{"compound": "clean β-Si3N4(0001) surface", "system": "surface N atom (bonded to 2 Si, and to Si of the adsorbate; 0.1 Å below the adsorbate-free surface's top heavy atom) beside reacted SiMe3(NMe2) (split into C4H11NSi (on N and Si), H (on N) and CH3 (on Si)), at a coverage of 0.67/nm²", "method": "HSE06 ΔSCF on r2SCAN+rVV10 geometries", "remark": "its lab check passed, but had no case like this; the surface is metastable, as it has a lower form; other products may be lower", "core-level N 1s binding energy (from the vacuum level of the adsorbate-free surface, calibrated to one measured line) [eV]": 403.48, "core-level N 1s binding-energy shift (relative to the substrate's own line) [eV]": 0.83}
{"compound": "α-cristobalite SiO2(101) with 4.9 single silanols per nm²", "system": "N atom (in C7H12NZr; bonded to 2 C and Zr) of the adsorbed product of the step O-Zr(C5H5)(NMe2)2* → O-ZrH(C5H5)(NMe2)* + MeN=CH2 (earlier: ZrCp(NMe2)3 binds at O-H and loses NMe2 as HNMe2), coverage 0.61 per nm²", "method": "PBEsol ΔSCF on r2SCAN+rVV10 geometries", "remark": "its lab check passed, but had no case like this; the product may have lower forms", "core-level N 1s binding energy (from the vacuum level of the adsorbate-free surface, calibrated to one measured line) [eV]": 403.81}